r2SCAN with semicore states run on amorphous indium-gallium oxide (1:1 In:Ga), In atom (bonded to 7 O at 2.12 to 2.40 Å), non-defective cell, melt-quench realization 4 (remark: such values missed their lab check, which had only other elements; a learned potential made the glass) finished: quadrupole coupling C_Q of ¹¹⁵In = -194 MHz